DFT results

The neutral La vacancy in hexagonal LaZn3N3 (P63/mmc, #194) (vs. pure elements, 42 atoms/cell) was studied in r²SCAN, where its formation energy equals 6.86 eV.
Within r²SCAN, As incorporated on the Si sublattice (site 1 of 3) in trigonal ZrTi2Pt3Si3 (P3m1, #156) (1-in-12 replacement) is found to have a theoretical largest eigenvalue gap in the neighborhood of the Fermi level of 1.231 eV and a theoretical electronic gap between occupied and empty levels of 0.000 eV.
Within LAK, Hg substituting for Bi (site 1 of 2) in GeBi4Te7 (P-3m1) (1 in 12) (remark: doubtful: it includes the strain energy of another functional's geometry) is found to have an energy of substitution of 0.97 eV.
Ti6Ni3AgAl2 (I4mm) was studied in HSE06 (remark: doubtful: it includes the strain energy of another functional's geometry), where its ΔE_mix vs. P4/mmm Ti3Ni2Al and P4/mmm Ti3Ag2Al equals 65.94 meV atom⁻¹.
Within LDA, CrRh2 (Cmcm) is found to have an enthalpy of formation of -0.12 eV atom⁻¹.
tetragonal Ni4Cu4Zn (I4/mmm, #139) was studied in LDA (remark: doubtful: it includes the strain energy of another functional's geometry), where its enthalpy of formation equals -0.04 eV atom⁻¹.
Within PBEsol, the neutral Sr vacancy (7-fold site) in orthorhombic Sr2Ga3 (Cmcm, #63) (50-atom supercell) is found to have a N(E) within ~0.4 eV of EF of 0.640 states/eV per atom.
Experimentally, undoped Ga2O3 (C2/m) has a band gap of 4.7 eV (approximate value). Within HSE06, Ni incorporated on the Ga sublattice (6-fold site) in beta-Ga2O3 (with 8.33% nickel) (remark: doubtful) is found to have a theoretical largest eigenvalue gap in the neighborhood of the Fermi level of 2.279 eV.
monoclinic MgLa2Co2 (C2/m, #12) was studied in HSE06, where its theoretical bandgap energy equals 0.00 eV.
orthorhombic Pt13Ni3 (Amm2, #38) was studied in HSE06 (remark: doubtful: the run may have ended in a false, metastable or unconverged electronic or spin state), where its N(E) within ~0.4 eV of EF equals 0.597 states/eV per atom, its electron spin polarization in an energy window around EF equals -25.89 % and its largest atomic spin magnetic moment equals 1.375 μ_B.
tetragonal Fe5Co3Pd2 (P4/mmm, #123) was studied in PBEsol, where its volume equals 11.9 Å³ per atom.
hexagonal Ba4SrGaAl5 (P-6m2, #187) was studied in HISS, where its N(E) within ~0.4 eV of EF equals 0.543 states/eV per atom.
tetragonal Ca4PbTe5 (I4/mmm, #139) was studied in r²SCAN, where its theoretical minimum direct energy gap equals 1.614 eV.
Within PET-OMat-S (machine-learned potential), monoclinic Hf5Sn3B4N4 (Cm, #8) is found to have a Debye characteristic temperature from elastic data of 342.5 K.
Within LDA, S substituting for O (site 2 of 3) in Sr2Cu3O5 (Cmmm) (1 in 20) is found to have a N(E) within ~0.4 eV of EF of 0.326 states/eV per atom.
Mg substituting for Ta in NiTa2O6 (P42/mnm) (1 in 8) was studied in r²SCAN (remark: doubtful), where its theoretical largest eigenvalue gap in the neighborhood of the Fermi level equals 0.555 eV.